Calculated properties

Formula; Case; Method; Remark; Result
cyclic CCH(O)CHCHCH adsorbed on the Rh(211) surface; -; RPBE//rev-vdW-DF2; the same calculation in rev-vdW-DF2 missed its lab check; reaction energy to form it from the gases H2O, CH4 and H2 7.60 eV
NH2 adsorbed on a (0001) ruthenium surface already carrying 1.9 ethylcyclopentadienyl ligands per square nanometer; 1.59 nm² cell; optB88-vdW//rev-vdW-DF2; the same calculation in rev-vdW-DF2 missed its lab check on clean surfaces; reaction energy of formation from gaseous NH3 and gaseous H2 -0.53 eV
CH3NCH(O)O adsorbed on Cu(111); -; RPBE//rev-vdW-DF2; "the same calculation in rev-vdW-DF2 missed its lab check; some starts fell apart, so it may be short-lived"; formation energy relative to CH4(g), NH3(g), H2O(g) and H2(g) 5.96 eV
AlH(Me-amd) adsorbed on Al-terminated θ-CuAl2(001); Me-amd: N,N'-dimethylacetamidinate; rev-vdW-DF2; this method missed its lab check; formation energy ΔEf with respect to solid aluminum and gaseous CH4, NH3 and H2 2.32 eV
Rh(C2H4)F5 adsorbed on Al/Rh-terminated RhAl(110); -; rev-vdW-DF2; "this method missed its lab check; some starts fell apart, so it may be short-lived"; formation energy ΔEf with respect to solid rhodium and gaseous CH4, HF and H2 1.83 eV
oxygen interstitial (O_i) in amorphous Ga-Zn oxide with Ga:Zn = 1:5; at a site where it rests at charge 0 as a peroxide ion, with O bonded to Zn at 1.93 Å, Zn at 2.08 Å, and O bonded to Zn at 1.94 Å, Zn at 1.98 Å, Fermi level at the conduction band minimum, against ½O2; HISS; "a learned potential made the glass; not checked against measurements, and a related check on crystals missed; one site in one model; includes a lasting rearrangement of the glass"; ΔEf (charge -2) -2.50 eV
substitutional nitrogen impurity (N_O) in amorphous InGaZnO4 prepared by melt quenching at 3 K/ps; at an O site originally bonded to Ga at 1.85 Å, Zn at 1.96 Å, In at 2.16 Å, In at 2.38 Å, Fermi level at the conduction band minimum, against ½N2 and ½O2; HSE06 (relaxed in HSE06); "a learned potential made the glass; not checked against measurements, and a related check on crystals missed; one site in one model"; "ΔEf (charge +1) 5.90 eV; ΔEf (charge 0) 4.99 eV; ΔEf (charge -1) 3.27 eV"
interstitial O in amorphous In-Ga-Zn oxide (In:Ga:Zn = 1:4:1); at a site where it rests at charge 0 as a peroxide ion, with O bonded to Zn at 1.96 Å, Ga at 2.08 Å, and O bonded to Ga at 1.88 Å, Zn at 2.08 Å, Fermi level at the conduction band minimum, against ½O2; DD-PBE0; "a learned potential made the glass; not checked against measurements, and a related check on crystals missed; a single hole may be bound too weakly; one site in one model"; ΔEf (charge -1) -0.29 eV
N on O's site in amorphous In-Ga-Zn oxide (In:Ga:Zn = 5:1:6); at an O site originally bonded to Zn at 1.94 Å, Zn at 1.97 Å, Zn at 2.03 Å, In at 2.10 Å, Fermi level at the conduction band minimum, against ½N2 and ½O2; DD-PBE0; "a learned potential made the glass; not checked against measurements, and a related check on crystals missed; a single hole may be bound too weakly; one site in one model"; ΔEf (charge 0) 4.98 eV
Si2 adsorbed on Ru/Si-terminated CsCl-type RuSi(110); -; RPBE//rev-vdW-DF2; the same calculation in rev-vdW-DF2 missed its lab check; reaction energy of formation from gaseous SiH4 and gaseous H2 0.16 eV
SiHCH3 adsorbed on the (010) surface of ScSi with mixed Sc/Si termination (lattice parameters c < a < b); -; RPBE//rev-vdW-DF2; the same calculation in rev-vdW-DF2 missed its lab check; reaction energy to form it from the gases CH4, SiH4 and H2 0.26 eV
cyclo[C(C)CCHCHCHCH] adsorbed on Mo(110) precovered with 10.7 O per nm²; 1.12 nm² cell; RPBE//rev-vdW-DF2; "the same calculation in rev-vdW-DF2 missed its lab check on clean surfaces; the layer has a lower arrangement that the search missed"; "reaction energy of formation from gaseous CH4 and gaseous H2 9.66 eV; change in adsorbate binding energy from the clean surface (positive = weakened, negative = strengthened) 1.21 eV"
CH3C adsorbed on Si-terminated tetragonal MoSi2(112); -; optB88-vdW//rev-vdW-DF2; the same calculation in rev-vdW-DF2 missed its lab check; reaction energy of formation from gaseous CH4 and gaseous H2 1.35 eV
O_i defect in amorphous In-Ga-Zn oxide, cation ratio In:Ga:Zn = 3:2:1; at a site where it rests at charge 0 as a peroxide ion, with O bonded to In at 2.14 Å, In at 2.14 Å, and O bonded to Zn at 1.96 Å, In at 2.24 Å, Zn at 2.30 Å, Fermi level at the conduction band minimum, against ½O2; HSE06; "a learned potential made the glass; not checked against measurements, and a related check on crystals missed; a single hole may be bound too weakly; one site in one model"; ΔEf (charge -1) 0.22 eV
fluorine interstitial (F_i) in amorphous In-Zn oxide with In:Zn = 1:1; at a site where it rests at charge -1 as a fluoride ion, with F bonded to In at 2.10 Å, Zn at 2.44 Å, In at 2.45 Å, Fermi level at the conduction band minimum, against ½F2; HISS; "a learned potential made the glass; not checked against measurements; one site in one model"; ΔEf (charge -1) -3.68 eV
OH adsorbed on Ni/Si-terminated NiSi(111) precovered with 10.4 O per nm²; 1.16 nm² cell; rev-vdW-DF2; "this method missed its lab check on clean surfaces; the surface itself rearranges; the layer rearranges into a lower form than its reference; the search may have missed a lower arrangement of the layer; may include a further rebuilding of the surface"; "reaction energy of formation from gaseous H2O and gaseous H2 -1.28 eV; change in adsorbate binding energy from the clean surface (positive = weakened, negative = strengthened) 0.10 eV"